Calculated properties

Within r²SCAN, CePd3As2 (C2/m) is found to have a mean Bader atomic volume of cerium of 20.4 Å³, a mean Bader atomic volume of palladium of 17.6 Å³ and a mean Bader atomic volume of arsenic of 18.4 Å³.
Within r²SCAN, LiTmSiO4 (Pnma) is found to have a mean Bader atomic volume of lithium of 3.2 Å³, a mean Bader atomic volume of thulium of 12.5 Å³, a mean Bader atomic volume of silicon of 2.8 Å³ and a mean Bader atomic volume of oxygen of 15.7 Å³.
Within r2SCAN+rVV10, In2ZrBr6 (P21/c) is found to have a mean Bader atomic volume of indium of 30.0 Å³, a mean Bader atomic volume of zirconium of 12.6 Å³ and a mean Bader atomic volume of bromine of 35.7 Å³.
BaY2TiN4 (Cmcm) was studied in r²SCAN, where its mean Bader atomic volume of barium equals 23.9 Å³, its mean Bader atomic volume of yttrium equals 13.5 Å³, its mean Bader atomic volume of titanium equals 8.4 Å³ and its mean Bader atomic volume of nitrogen equals 17.1 Å³.
Sc3CoGa5 (Amm2) was studied in r²SCAN, where its mean Bader atomic volume of scandium equals 11.7 Å³, its mean Bader atomic volume of cobalt equals 15.5 Å³ and its mean Bader atomic volume of gallium equals 20.3 Å³.
C12H12N2O4S2 (C2/c) was studied in r2SCAN+rVV10, where its mean Bader atomic volume of carbon equals 9.0 Å³, its mean Bader atomic volume of hydrogen equals 5.6 Å³, its mean Bader atomic volume of oxygen equals 15.2 Å³, its mean Bader atomic volume of nitrogen equals 13.0 Å³ and its mean Bader atomic volume of sulfur equals 32.3 Å³.
Within r²SCAN, La10Ge3Bi3 (P-62m) is found to have a mean Bader atomic volume of lanthanum of 28.2 Å³, a mean Bader atomic volume of germanium of 37.0 Å³ and a mean Bader atomic volume of bismuth of 41.5 Å³.
Within r²SCAN, La4RhPt2 (C2/m) is found to have a mean Bader atomic volume of lanthanum of 27.7 Å³, a mean Bader atomic volume of rhodium of 29.7 Å³ and a mean Bader atomic volume of platinum of 32.3 Å³.